Computed values

| Compound | Symmetry | System | Method | Remark | Result |
|---|---|---|---|---|---|
| ordered AlSb0.5As0.5 | #122 | substitutional Mg on the Al site (MgAl) | HSE | - | ε(0/-1) − E_v 0.04 eV; E_c − ε(0/-1) 1.79 eV |
| SrV2O6 | #12 | substitutional F on the O site (F_O), Wyckoff position 4i (0.32, 0, 0.85), at the chemical potential limit that most favours the defect | r2SCAN with HSE06 band edges | The perfect crystal gains by a distortion that a defect or a carrier set off in another calculation, so it is probably unstable at 0 K, and these numbers are for the undistorted form | E_form (E_F at midgap) -0.41 eV |
| MgSiP2 | #33 | antisite Si on the P sublattice (SiP), Wyckoff site 4a, x = 0.1, y = 0.15, z = 0.4 | r2SCAN with HSE06 band edges | - | PL band width W(300 K) for electron capture by the 0 state 0.30 eV |
| CuAlTeSe | #9 | Al vacancy defect (VAl), in the growth environment that most promotes this defect | r2SCAN with HSE06 band edges | further charges may be stable | E_form at the VBM (q = -2) 3.19 eV; E_form at the VBM (q = -3) 4.79 eV |
| NbMn2 Laves phase | - | dilute W impurity | r²SCAN | it replaces Mn; with a chemical potential of -0.08 eV for the replaced atom | solution enthalpy referenced to the pure solute element 0.27 eV |
| MgB2C2 | #64 | substitutional Li on the Mg site (LiMg), Wyck. 8f, x/a = 0, y/b = 0.22, z/c = 0.49 | DD-RSH-CAM | - | ε(0/-1) − E_v 0.06 eV; E_c − ε(0/-1) 1.92 eV |
| CaZn2As2 | #164 | interstitial As (As_i), in the growth environment that most promotes this defect | r2SCAN with HSE06 band edges | - | E_form at the VBM (q = +3) 3.37 eV; E_form at the VBM (q = +2) 3.19 eV; E_form at the VBM (q = +1) 3.15 eV; E_form at the VBM (q = 0) 3.22 eV; E_form at the VBM (q = -1) 3.48 eV |
| m-HfO2 | - | Al-In pair (AlHf–InHf) | PBE0 | - | E_b (Al_Hf^-1 + In_Hf^-1 -> (Al_Hf-In_Hf)^-2, positive means attraction) 0.02 eV |